Computed values

r2SCAN predicts that a Zn atom (bonded to 4 O; 3.43 Å from the defect) at interstitial H (charge -1; as a hydroxyl; nearest metals Ga at 2.3 Å, Ga at 2.5 Å, Zn at 2.8 Å, In at 2.9 Å and In at 3.0 Å) in amorphous InGaZnO4 (remark: not checked against measurements; a learned potential made the glass; it may ionize in a larger cell; metals trap two of the electrons, and in HSE06 such forms are almost never as stable as charge +1; includes a lasting rearrangement of the glass; without the cell's charged background, about 0.2 eV higher per unit of positive charge; with the core hole its sign may differ) has an initial-state Zn 1s binding-energy shift (relative to its element's mean in the defect-free film) of -0.07 eV and an initial-state Zn 1s binding-energy shift (relative to the same atom without the defect) of -0.58 eV.